PBEsol+DMFT predicts that a film, in (111) orientation, of Pd2Ni6N (about 8 Å thick (on the ordered crystal's own axes)) has a largest screened d-shell local moment in the paramagnetic phase of 0.457 μ_B, a largest equal-time local magnetic moment of any d shell of 1.071 μ_B and a quasiparticle mass enhancement factor m*/mb of 2.201. LDA predicts that a (11-20)-oriented surface of SrPtWO6 (space group No. 149) (10.5 Å film) (remark: doubtful: it includes the strain energy of another functional's geometry) has a surface energy of 1.27 J/m^2. r²SCAN predicts that Co5Cu2 (space group No. 12) has a cell volume per atom of 11.0 Å3/atom. r²SCAN predicts that a (11-20)-oriented surface of Hf4C2AsS (space group No. 187) (6.7 Å film) has a workfunction of 3.74 eV. r2SCAN+rVV10 predicts that a neutral Nb vacancy in NbNiSi (space group Imma) (36-atom cell, from the pure elements) has an energy of formation of 3.21 eV. HSE06 gives TaPt2Pd (space group No. 59) a computed bandgap energy of 0.00 eV. HSE06 gives Ba2Ag2NiO2Se2 (space group No. 139) a D(E) averaged from about 0.4 eV below to about 0.4 eV above EF of 0.001 states/eV per atom and a highest spin magnetic moment among all atomic sites of 1.747 μ_B. r2SCAN+D3(BJ)-ATM predicts that I replacing S (I(S)) (site 3 of 3) in Cu2SiS3 (space group No. 43) (1 in 12) has a net spin magnetisation per cell of 1 μ_B and a highest spin magnetic moment among all atomic sites of 0.160 μ_B. SG4 predicts that Y5Pt4 (space group No. 12) has a D(E) averaged from about 0.4 eV below to about 0.4 eV above EF of 0.717 states/eV per atom. r2SCAN+D3(BJ) gives Zr2IClBr4 (space group No. 38) an average distance from Cl to its 2 nearest neighbors of 2.586 Å. r2SCAN+SOC gives the neutral Ru self-interstitial (Ru(i)) in Ca2RuIr3Si4 (space group No. 115) (40-atom cell) a D(E) averaged from about 0.4 eV below to about 0.4 eV above EF of 0.390 states/eV per atom. GGA-PBEsol predicts that Ge replacing Al (Ge(Al)) in ThNiAl (space group No. 157) (1 in 9) has a substitution energy of -0.34 eV. PET-OMAD-S (machine-learned potential) gives a neutral vacancy on the Pd sublattice (V(Pd)) (next to 8 Pd, 2 W and 2 Zn) in WPd6Zn (space group No. 123) (32-atom cell, from the pure elements) an energy of formation of 2.05 eV. HSE06 predicts that F replacing O (F(O)) in La3BiO (space group No. 166) (1 in 7) (remark: doubtful: it includes the strain energy of another functional's geometry) has a substitution energy of 0.92 eV. GGA-PBEsol gives cubic TiC a D(E) averaged from about 0.4 eV below to about 0.4 eV above EF of 0.160 states/eV per atom, a shear modulus (VRH average) of 190.3 GPa, an E_VRH of 461.3 GPa, a second-order elastic constant C11 of 551.9 GPa, a second-order elastic constant C12 of 124.1 GPa and a second-order elastic constant C44 of 176.1 GPa. In experiments on TiC (Fm-3m), the shear modulus is 193.1 GPa, the Young's modulus is 440 GPa, the C11 is 514.5 GPa, the C12 is 113 GPa (cubic, single crystal, 298 K) and the C44 is 175 GPa (NaCl structure). vdW-DF3-opt1 gives the (100) surface of BiF3 (space group Pnma) (13.0 Å film) (remark: doubtful: it includes the strain energy of another functional's geometry) a surface energy of 0.77 J/m^2. r²SCAN predicts that SrCaIr3Rh (space group No. 160) has a cell volume per atom of 18.5 Å3/atom. r2SCAN+SOC gives a (11-20)-oriented surface of MAX-phase V2GaC (7.3 Å film) (remark: doubtful: it includes the strain energy of another functional's geometry) a surface energy of 2.78 J/m^2. GGA-PBEsol gives a (110)-oriented surface of La5Cu4Zn (space group No. 123) (7.6 Å film) a computed bandgap energy of 0.00 eV. PBEsol+DMFT gives NiCu3Al4 (space group Cmmm) a largest screened d-shell local moment in the paramagnetic phase of 0.025 μ_B, a largest equal-time local magnetic moment of any d shell of 0.899 μ_B and a quasiparticle mass enhancement factor m*/mb of 1.025. MS-PBEl gives a (110)-oriented surface of TiW4 (space group No. 87) (10.0 Å film) (remark: doubtful: it includes the strain energy of another functional's geometry) a surface energy of 3.99 J/m^2. GGA-PBEsol gives Al2PAs (space group No. 187) a formation energy per atom of -0.33 eV per atom. r²SCAN predicts that a (001)-oriented surface of Pd3AuZn (space group No. 15) (9.0 Å film) has a mean nearest-neighbour distance of 2.698 Å, an extent of the slab's atomic coordinates along the surface normal of 7.052 Å and a minimum nearest-neighbour distance of 2.651 Å. r²SCAN predicts that Pt replacing Ir (Pt(Ir)) (4-fold site) in La3Ir4P4 (space group No. 71) (1 in 12) has a D(E) averaged from about 0.4 eV below to about 0.4 eV above EF of 0.380 states/eV per atom. GGA-PBEsol gives a (001)-oriented surface of PtAg8 (space group No. 139) (8.0 Å film) (remark: doubtful) a D(E) averaged from about 0.2 eV below to about 0.2 eV above EF of 0.330 states/eV per atom. HSE06 predicts that NaRhSe2 (space group No. 166) has a computed bandgap energy of 1.63 eV. LDA gives a neutral Sn vacancy (site 5 of 6) in Sn3Si2 (space group Cm) (30-atom cell) a D(E) averaged from about 0.4 eV below to about 0.4 eV above EF of 0.236 states/eV per atom. GGA-PBEsol gives P substituting for Ge in ZrGeO4 (space group I41/a) (1 in 10) a net spin magnetisation per cell of 1 μ_B and a highest spin magnetic moment among all atomic sites of 0.192 μ_B. HSE06 predicts that a (110)-oriented surface of Sc2Cu2Sn (space group No. 65) (15.8 Å film) (remark: doubtful: it includes the strain energy of another functional's geometry) has a surface energy of 1.49 J/m^2. r²SCAN gives CrN (space group No. 87) a formation energy per atom of -0.41 eV per atom. Measurements on CrN (Fm-3m) find a formation enthalpy of -123.1 kJ/mol (298 K). r2SCAN+D3(BJ) predicts that a neutral vacancy on the Pt sublattice (V(Pt)) (site 1 of 2) in ZrTa2Pt2Se10 (space group No. 156) (45-atom cell, from the pure elements) has an energy of formation of 3.42 eV. GGA-PBEsol gives Ca2Zn2CuAl (space group No. 63) a formation energy per atom of -0.26 eV per atom.